Calculated properties

Cs2PtF6 (P-3m1), (11-20) surface, 9.3 Å thick film / HSE06 / calculated energy band gap: 4.4 eV
NaGeP (P63mc), (11-20) surface, 3.6 Å thick film / HSE06 / calculated energy band gap: 1.5 eV
MgLaPdAg (R3m) / PBEsol / calculated energy band gap: 0.0 eV
MnNi3 (I4/mmm), (100) surface, 3.5 Å thick film / HSE06 / calculated energy band gap: 0.0 eV; vs measured: bulk MnNi3 (ordered fcc, Pm-3m): band gap 0 eV (metallic, no gap)
SrPtIn (P-62m), (10-10) surface, 13.1 Å thick film / HSE06 / calculated energy band gap: 0.0 eV
ScNiCu (Cmcm), (100) surface, 3.9 Å thick film / PBEsol / calculated energy band gap: 0.0 eV
K4CdP2 (R-3m) / N12-SX / calculated energy band gap: 1.6 eV
SrPd2Si2 (I4/mmm), (100) surface, 10.7 Å thick film / PBEsol / calculated energy band gap: 0.0 eV
SnGe2SiSe4S4 (P2) / HSE06 / calculated energy band gap: 3.0 eV
PtAl, (110) slab, thickness t ≈ 9 Å / r²SCAN / calculated energy band gap: 0.0 eV
ScZrRh2 (Fm-3m), (110) surface, 11.4 Å film / HSE06 / calculated energy band gap: 0.0 eV
Ti3CuZn2 (P4/mmm) / HSE03 / calculated energy band gap: 0.0 eV